{"formula": "Cu2GaAlTe2S2", "sg": "C2", "xc": "strained cells' levels (r2SCAN, without spin-orbit coupling)", "CBM deformation potential E_def [eV]": 4.2}
{"formula": "Cd3BeS4", "sg": "I-42m", "xc": "r2SCAN meta-GGA", "absolute ratio of negative- to positive-Grüneisen mode contributions to thermal expansion at 300 K, calculated with r²SCAN [%]": 18, "mean linear thermal expansion coefficient at 300 K within the full quasi-harmonic approximation (r2SCAN) [ppm/K]": 6.2, "thermal expansion mismatch (r2SCAN mean αL at 300 K vs. 17 × 10⁻⁶/K) [ppm/K]": 10.99}